First-principles data

Task: estimate the revTPSS result for Al9 Ni1 Ru2 Ta4 in P4mm (remark: doubtful: it includes the strain energy of another functional's geometry).
Answer: ΔE_f -0.2 eV atom⁻¹

Task: estimate the HSE06+D3(BJ) result for Hf1 S3 Se1 Zr1 in Pm.
Answer: ΔE_f -1.8 eV atom⁻¹

Task: estimate the PBEsol result for La2 Si3 V2 in C2/m.
Answer: ΔE_f -0.3 eV atom⁻¹

Q: What does MS-PBEl give for La6Bi3PSe2 in C2/m (remark: doubtful: it includes the strain energy of another functional's geometry)?
A: The ΔE_f is -1.5 eV atom⁻¹.

Task: estimate the PBEsol result for Ge1 Ni2 Pt3 Si4 in Amm2.
Answer: ΔE_f -0.4 eV atom⁻¹

Q: What does r2SCAN+D3(BJ) give for C20H12I2N4O4 in Cc?
A: The ΔE_f is -0.1 eV atom⁻¹.

Q: What does PBEsol give for Hf3 O12 Pb4 Ru1 in P4/mmm?
A: The ΔE_f is -2.2 eV atom⁻¹.

Task: estimate the HSE06 result for Sc2CoAl in P4/mmm (remark: doubtful: it includes the strain energy of another functional's geometry).
Answer: ΔE_f -0.5 eV atom⁻¹

Task: estimate the MACE-MPA-0 (machine-learned potential) result for Nb1 Pd3 Pt5 in Imm2.
Answer: ΔE_f -0.4 eV atom⁻¹

Q: What does r2SCAN give for AgCuIn in P-6m2?
A: The ΔE_f is 0.1 eV atom⁻¹.

Task: estimate the PBEsol result for Ga2 In2 Sb5 Y1 in Immm.
Answer: ΔE_f -0.1 eV atom⁻¹

Task: estimate the r2SCAN result for Fe3 Pd5 in Cmmm (FM).
Answer: ΔE_f -0.1 eV atom⁻¹

Task: estimate the PET-OMat-S (machine-learned potential) result for Fe1 Ga2 Nb2 in P4/mbm.
Answer: ΔE_f -0.1 eV atom⁻¹

Q: What does PET-OMAD-S (machine-learned potential) give for Be1 Cu2 S4 Si1 in Aem2?
A: The ΔE_f is -0.7 eV atom⁻¹.

Q: What does PBEsol give for Ag4 B4 S1 Se6 Te1 in P1?
A: The ΔE_f is -0.1 eV atom⁻¹.

Q: What does HSE06 give for Rb2Cu2STe in Amm2?
A: The ΔE_f is -0.8 eV atom⁻¹.